DFT results

Task: estimate the HSE06 result for a Pd_Sn center in rutile stannic oxide (space group P42/mnm, tetragonal) (charge -1, spin 1/2, about C2h symmetry, nucleus: Sn with 6 O at 2.05 to 2.08 Å, 3.69 Å from the atom with the most spin, mean of 4 alike) (remark: the isotropic part lacks core polarization).
Answer: isotropic ¹¹⁹Sn hyperfine coupling a -32.5 MHz and axial ¹¹⁹Sn hyperfine coupling b (A∥ = a + 2b) -1.31 MHz